Calculations on KMgZn3Bi3 (R3m) with PET-OMat-S (machine-learned potential) (remark: doubtful: the cell and its end members may not have kept one structure) yield an energy of mixing from KMg4Bi3 and KZn4Bi3 in the R-3m structure of -6.218 meV/atom.
Calculations on KMg3ZnBi3 (R3m) with PET-OMat-S (machine-learned potential) (remark: doubtful: the cell and its end members may not have kept one structure) yield an energy of mixing from KMg4Bi3 and KZn4Bi3 in the R-3m structure of 3.403 meV/atom.